According to r2SCAN+rVV10, Ni4TeS3 (Pm) (under uniaxial strain of +1.5% in the [100] direction, other dimensions fixed) has a lowest optical phonon at the zone centre (negative if imaginary) of 73.58 cm⁻¹.